At the GGA-PBEsol level, Ti6InSn (space group P-6m2) shows a lowest Γ-point phonon frequency excluding acoustic modes (imaginary reported as negative) of 90.08 1/cm.

At the HSE06 level, MoRu3Co2 (space group P-6m2) (remark: doubtful) shows a lowest Γ-point phonon frequency excluding acoustic modes (imaginary reported as negative) of -89.04 1/cm.

At the r²SCAN level, GaAl2N3 (space group P63mc) (at a pressure of 12 GPa) shows a lowest Γ-point phonon frequency excluding acoustic modes (imaginary reported as negative) of 86.64 1/cm, an average κL at room temperature of 200.1 W m⁻¹ K⁻¹, a κL perpendicular to c at room temperature of 242.6 W m⁻¹ K⁻¹, a κph ∥ c at room temperature of 115.0 W m⁻¹ K⁻¹ and an orientation-averaged phonon thermal conductivity at room temperature for isotopically pure material of 212.5 W m⁻¹ K⁻¹.

According to SevenNet-0 (machine-learned potential), ordered Hg0.75Zn0.25S0.25Te0.75 (space group R3m) ((11-20)-plane biaxial strain: -1.2%) has a lowest Γ-point phonon frequency excluding acoustic modes (imaginary reported as negative) of 17.97 1/cm.

According to r²SCAN+D3(BJ)-ATM, wurtzite GaP (space group P63mc) (+1.5% biaxial strain in the (10-10) plane, other dimensions held) has a lowest Γ-point phonon frequency excluding acoustic modes (imaginary reported as negative) of 83.63 1/cm, an average high-frequency dielectric constant of 9.291 and a long-wavelength index of refraction (isotropic average) of 3.048. Experimentally, unstrained GaP (F-43m) has an electronic permittivity of 9.11 (300 K) and a refractive index of 3.45 (at 560 nm).

According to HSE06, Nb2ZnC (space group P63/mmc) has a lowest Γ-point phonon frequency excluding acoustic modes (imaginary reported as negative) of 69.63 1/cm.

At the GGA-PBEsol level, YAuOS (space group Cmme) shows a lowest Γ-point phonon frequency excluding acoustic modes (imaginary reported as negative) of 37.48 1/cm.

At the r²SCAN level, ordered Mg0.25Cd0.75S0.75Se0.25 (space group P3m1) ((0001)-plane biaxial strain: +1.2%) shows a lowest Γ-point phonon frequency excluding acoustic modes (imaginary reported as negative) of 33.47 1/cm, an average high-frequency dielectric constant of 5.145 and a long-wavelength index of refraction (isotropic average) of 2.268.

According to HSE06, Ti2Rh (space group I4/mmm) (ε_[001] = -3%, uniaxial) has a lowest Γ-point phonon frequency excluding acoustic modes (imaginary reported as negative) of 182.4 1/cm.

According to GGA-PBEsol, zincblende zinc monosulfide (+1.5% shear deformation between [110] and [001]) has a lowest Γ-point phonon frequency excluding acoustic modes (imaginary reported as negative) of 278.8 1/cm, an average κL at room temperature of 40.46 W m⁻¹ K⁻¹ and an orientation-averaged phonon thermal conductivity at room temperature for isotopically pure material of 46.75 W m⁻¹ K⁻¹. As measured, unstrained ZnS (zincblende, F-43m) has a thermal conductivity of 0.264 W/(cm K) (273 K).

At the PET-OMat-S (machine-learned potential) level, ordered Si0.3Ge0.7 (space group R3m) ((0001)-plane biaxial strain: -1%) shows a lowest Γ-point phonon frequency excluding acoustic modes (imaginary reported as negative) of 47.36 1/cm.

At the r²SCAN level, BaRuNiO6 (space group P312) shows a lowest Γ-point phonon frequency excluding acoustic modes (imaginary reported as negative) of 89.59 1/cm.